Computed values

Compound, System, Theory, Remark, Mean initial-state ΔEB(O 1s) relative to the same atoms with no defect [eV]
a-InGaZnO₄ (cooling rate 3 K/ps), "15 O atoms (those within 4 Å of the defect) at an O vacancy holding one H (charge -1; as H on metal; the missing O was bonded to 3 Ga; nearest metals Ga at 1.9 Å, Ga at 2.4 Å, Ga at 2.5 Å, Ga at 2.7 Å and Zn at 3.4 Å)", DFT (r2SCAN), "not checked against measurements; a learned potential made the glass; it may ionize in a larger cell; metals trap two of the electrons, and in HSE06 such forms are almost never as stable as charge +1; without the cell's charged background, about 0.2 eV higher per unit of positive charge", -0.06